ordered Cs$_{0.5}$K$_{0.5}$MgSb$_{0.5}$As$_{0.5}$ (Imm2, orthorhombic) | PBEsol | bulk modulus 20 GPa
LaY$_2$PS$_2$ (P1, triclinic) | PET-MAD-S 1.6 (machine-learned potential) | bulk modulus 78 GPa
CsBrF (I4/mmm, tetragonal) | PBEsol | bulk modulus 20 GPa
Sc8C4N (R-3m) | PBEsol | bulk modulus 110 GPa
In$_6$BiSb$_2$Se$_3$ (C2/m, monoclinic) | PBEsol | bulk modulus 57 GPa
Al5GaAsP5 (R3) | PET-MAD-S 1.6+D3(BJ) (machine-learned potential) | bulk modulus 81 GPa
ordered TaW$_{0.5}$Mo$_{0.5}$S$_4$ (P$\bar{6}$m2, hexagonal) | rev-vdW-DF2 | bulk modulus 57 GPa
ordered CdSi$_{0.5}$Ge$_{0.5}$P$_2$ (I$\bar{4}$, tetragonal) | r2SCAN | bulk modulus 79 GPa
Mn$_3$Fe$_8$Si$_5$ (Pm$\bar{3}$m, cubic) | PBEsol | bulk modulus 264 GPa
Y3Sc3SiSe3S2 (P1) | PET-MAD-S 1.6 (machine-learned potential) | bulk modulus 78 GPa
InAl2B (C2/m) | r2SCAN | bulk modulus 65 GPa
MgSbAs (Cmc2$_1$, orthorhombic) | PET-OMAD-S (machine-learned potential) | bulk modulus 47 GPa
NbAu$_2$Ag (R3m, rhombohedral) | PBEsol | bulk modulus 159 GPa
SrAuP (P$\bar{6}$m2, hexagonal) | PBEsol | bulk modulus 73 GPa
Zr3Ir2PdAl3 (P-62m) | MACE-MPA-0 (machine-learned potential) | bulk modulus 160 GPa
Hg$_3$SSe$_2$ (Cc, monoclinic) | PBEsol | bulk modulus 54 GPa
Ca3WN3 (P63/m) | PBEsol | bulk modulus 71 GPa
PdAu$_3$Al$_4$ (Cc, monoclinic) | PET-OMat-S (machine-learned potential) | bulk modulus 109 GPa
Rb$_3$KZnP$_2$ (R3m, rhombohedral) | PBEsol | bulk modulus 17 GPa
YNbN$_2$O (Pmc2$_1$, orthorhombic) | HSE06 | bulk modulus 180 GPa
KHI$_2$ (I4/mcm, tetragonal) | PBEsol | bulk modulus 11 GPa
Co$_3$PtNi$_3$ (P6$_3$/m, hexagonal) | MACE-MPA-0 (machine-learned potential) | bulk modulus 218 GPa
IrGaO4 (I41md) | HSE06 | bulk modulus 256 GPa
MgCd4S3TeSe (Pm) | PET-OMAD-S (machine-learned potential) | bulk modulus 52 GPa
WMo$_2$NbC$_4$ (Imm2, orthorhombic) | MACE-MPA-0 (machine-learned potential) | bulk modulus 395 GPa
MgRhSb (F$\bar{4}$3m, cubic) | PET-OMat-S (machine-learned potential) | bulk modulus 91 GPa
ordered Sr$_3$Al$_{0.5}$Ga$_{0.5}$O (Fm$\bar{3}$m, cubic) | PBEsol | bulk modulus 43 GPa
Ni4MnFe3 (I4/mmm) | PET-OMat-S (machine-learned potential) | bulk modulus 132 GPa
Co$_3$CuNi (Cm, monoclinic) | PET-OMat-S (machine-learned potential) | bulk modulus 181 GPa
Mg$_2$YCu$_2$Ge$_2$ (R$\bar{3}$m, rhombohedral) | PBEsol | bulk modulus 79 GPa
W$_6$Ag (C2/m, monoclinic) | PET-OMat-S (machine-learned potential) | bulk modulus 262 GPa
Zr$_3$In$_2$Ga (P4/mmm, tetragonal) | PBEsol | bulk modulus 108 GPa